DFT results

r2SCAN+rVV10 run on TiN(100) (clean surface), reaction AlMe2(OiPr) → AlMe2* + OiPr* (AlMe2(OiPr) = isopropoxodimethylaluminium), 1.16 nm² supercell finished: qB(reacting Ti, TS) from Bader charge analysis = 1.85 e, qB(reacting N, TS) from Bader charge analysis = -2.21 e, qB(reacting Al, TS) from Bader charge analysis = 2.30 e, qB(reacting O, TS) from Bader charge analysis = -1.21 e
r2SCAN+rVV10 run on hydroxylated anatase TiO2(001) bearing 4.7 terminal OH groups per nm², etch step HBr(g) → Br (on 1 Ti) + H (on 1 O) (HBr splitting its H-Br bond, starting over Ti and O), 1.28 nm² surface cell finished: Bader charge of the reacting Ti atom in the activated complex = 2.33 e, Bader charge of the reacting O atom in the activated complex = -1.15 e, Bader charge of the reacting Br atom in the activated complex = -0.49 e, Bader charge of the reacting H atom in the activated complex = 0.43 e
r2SCAN+rVV10 run on bare TiSi2(001) in the C54 phase, reaction RuCpEt(CO)2 → Ru(C5H5)(CO)2* + Et* (RuCpEt(CO)2 = dicarbonyl(cyclopentadienyl)(ethyl)ruthenium), 1.57 nm² supercell (remark: the slab has a lower form) finished: qB(reacting Ti, TS) from Bader charge analysis = 1.41 e, qB(reacting Ru, TS) from Bader charge analysis = 0.19 e, qB(reacting C, TS) from Bader charge analysis = -0.39 e